Simulation summary

According to r²SCAN, trigonal Zr$_{3}$Si$_{5}$C$_{8}$ (space group P3m1, no. 156) (under uniaxial strain of -1% in the [0001] direction) has an electron effective mass of 0.93 m0.